Computed values

[PW91] RhNiAl2 (P4/mmm): formation energy = -0.86 eV/atom
[PET-MAD-S 1.6 (machine-learned potential)] Zr5Al2C3 (#166): bulk modulus = 128 GPa
[DFT (PBE)] BaSrZr2O6 (#44): volume = 14.7 Å³/atom
[r²SCAN+rVV10] PbSiAs2 (#160): calculated band gap = 0.16 eV
[DFT (PBE)] BaSrHf2O6 (#123): volume = 14.6 Å³/atom
[LAK] SnO (#31), (010)-plane biaxial strain: -1%: mean electron effective mass = 0.34 m_e
[MACE-MPA-0 (machine-learned potential)] LaMnGa2 (P4/mmm) (remark: without LO-TO splitting): highest zone-center phonon frequency = 168 cm-1
[DFT (PBEsol)] NaAsSe2 (#166): bulk modulus = 45 GPa
[DFT (PBE)] SnSi3 (#160), lattice parameters set to GeSi3 values: elastic constant C44 = 39.84 GPa
[r²SCAN+rVV10] Ga2Al2N3As (#156), ε_[11-20] = +1%, uniaxial: density of states within about 0.2 eV of the Fermi level = 0.128 states/eV per atom
[MEAM (force field)] Ni3Cu4 (#12): volume = 11.4 Å³/atom
[SevenNet-0 (machine-learned potential)] W2MoO9 (#65), ε_[001] = +3%, uniaxial: volume = 14.7 Å³/atom
[r²SCAN+D3(BJ)+SOC] In3GaP4 (Cm): volume = 24.0 Å³/atom
[DFT (PBEsol)] BaWP2O8 (#12): mean distance from the W site to its 6 nearest neighbours = 2.003 Å
[DFT (PBEsol)] BiSbS3, two-dimensional crystal (remark: without LO-TO splitting): highest zone-center phonon frequency = 276 cm-1
[vdW-DF-C09] CuCo7 (P4/mmm): density of states within about 0.2 eV of the Fermi level = 1.151 states/eV per atom, spin polarisation near the Fermi level = -72.80 %, largest spin moment on one atom = 1.648 μB